DFT results

Calculations on the scandium niobium sulfide ScNb3S6 (P6322, hexagonal) with r2SCAN+SOC yield a r2SCAN band gap with spin-orbit coupling of 0.37 eV.
With r2SCAN+SOC, we obtain for C5H14AsF3O2P2 (P-1) a r2SCAN band gap with spin-orbit coupling of 5.65 eV.
Calculations on the sodium calcium lead bromide Na2CaPbBr6 (R3, rhombohedral) with r2SCAN+SOC yield a r2SCAN band gap with spin-orbit coupling of 3.49 eV.
Calculations on the francium potassium gallium chloride Fr2KGaCl6 (Fm-3m, cubic) with r2SCAN+SOC yield a r2SCAN band gap with spin-orbit coupling of 4.01 eV.
Calculations on C14H12InN5O8 (Aea2) with r2SCAN+SOC yield a r2SCAN band gap with spin-orbit coupling of 3.09 eV.
With r2SCAN+SOC, we obtain for PaOTeBr (R3m) a r2SCAN band gap with spin-orbit coupling of 0.36 eV.
Calculations on the scandium tin sulfide Sc2SnS4 (Cmcm, orthorhombic) with r2SCAN+SOC yield a r2SCAN band gap with spin-orbit coupling of 0.74 eV.
With r2SCAN+SOC, we obtain for the rubidium actinium bismuth sulfide Rb3AcBi2S6 (C2/m, monoclinic) a r2SCAN band gap with spin-orbit coupling of 2.01 eV.